Simulation summary

r2SCAN+rVV10 predicts that Fe on Zn's site in MgZnSe2 in P-4m2 (an ordered alloy) has a r_min(Fe–Se), charge state q = +1 of 2.42 angstrom, an off-center displacement of Fe (charge state +1) of 0.00 angstrom, a r_min(Fe–Se), charge state q = 0 of 2.47 angstrom and an off-center displacement of Fe (charge state 0) of 0.01 angstrom.